Computed values

WNb10 (C2/m) by PBEsol => calculated bandgap 0.0 eV
MnGeSe4 (C2/m), spins alternating (010) planes by r2SCAN+rVV10 => calculated bandgap 0.0 eV
ZnMgPb2Se4 (Pm) by PBEsol => calculated bandgap 1.2 eV
Pt6IrMn (I4/mmm), +2.4% biaxial strain in the (001) plane, other dimensions held by HSE06 => calculated bandgap 0.0 eV
niobium monoxide (I-4m2) by PBEsol => calculated bandgap 0.0 eV [experiment: NbO (NaCl type, Pm-3m): band gap 0 eV (a metal, no gap)]
GaNa3I4 (I4/mmm), +3% uniaxial strain along [110] by LDA => calculated bandgap 2.1 eV
WCuRbO4 (I-4), -3% biaxial strain in the (001) plane by DD-r2SCANH => calculated bandgap 4.3 eV
tetragonal potassium niobate, +5.4% shear strain between [110] and [001] by TPSS => calculated bandgap 2.2 eV
Ga2TeSe4 (I4/m), +2% uniaxial strain along [001], other dimensions held by LDA => calculated bandgap 1.3 eV
SnTi2Se6 (P-31m), at 2 GPa by HSE06+D3(BJ) => calculated bandgap 0.0 eV
MnBPb (P2_1/m), spins parallel by HSE12s => calculated bandgap 0.0 eV
BeSe2 (Pnnm), at 2 GPa by PBEsol+D3(BJ) => calculated bandgap 0.2 eV
tetragonal hafnium oxide by PBEsol => calculated bandgap 4.6 eV [experiment: HfO2 (phase not stated): band gap 5.9 eV]
Mo2WTaS8 (Cm), -1.2% biaxial strain in the (100) plane by r2SCAN+D3(BJ) => calculated bandgap 0.0 eV
Ca2AlCrF10 (P-1) by HSE06 => calculated bandgap 5.5 eV
Pt9FeMn2 (P-3m1) by HSE06 => calculated bandgap 0.0 eV
CdHg3S4 (P-43m), +3% biaxial strain in the (110) plane, other dimensions held by r2SCANh => calculated bandgap 0.6 eV
NbZrSi2Sb2 (P4mm), on the lattice of ZrNbSi2As2 by HSE06 => calculated bandgap 0.0 eV
Al2HgAgO4 (P-6m2) by SCAN => calculated bandgap 0.0 eV
Ti2TaC (Cmmm) by sX-LDA => calculated bandgap 0.0 eV
CuNb3 (P4/nmm) by HSE06 => calculated bandgap 0.0 eV
potassium tellurate (I4/mmm), on the lattice of Rb2TeO4 by HSE06 => calculated bandgap 2.6 eV
Ga4Fe5Mn (P4/mmm) by HISS (remark: doubtful: it relaxed to a cell whose proportions differ from the given one's by over 8%) => calculated bandgap 0.0 eV
GdKTe2 (R-3m), +1.5% uniaxial strain along [1-100], other dimensions held by HSE06 => calculated bandgap 1.7 eV
PtFeBa2O6 (Fm-3m), -0.8% biaxial strain in the (110) plane by PBEsol => calculated bandgap 0.0 eV
Mn2Ir5Rh5 (Pmmm), +3% shear strain between [010] and [100] by PBEsol+DMFT => calculated bandgap 0.0 eV
Sn2TiS4Se2 (Cm) by optB88-vdW => calculated bandgap 0.2 eV
Mo2W2STe7 (P3m1) by rev-vdW-DF2 (remark: doubtful: the gap is so narrow that the bands may be crossed or inverted) => calculated bandgap 0.1 eV
Cu3Ag2 (R-3m) by HSE06 => calculated bandgap 0.0 eV
FeCsF6 (R-3m) by HSE06 => calculated bandgap 3.6 eV
Cd3Au8 (C2/m) by r2SCAN => calculated bandgap 0.0 eV
Zn2HgCdS4 (I-42m), +2% uniaxial strain along [001], other dimensions held by HSE06 => calculated bandgap 1.9 eV